Simulation summary

formula, symmetry, theory, remark, ΔH_mix from the Fd3̄m end members Si and C [meV per atom]
SiC₃, "P4̄m2, no. 115", MEAM (force field), doubtful: the cell and its end members may not have kept one structure, -33.68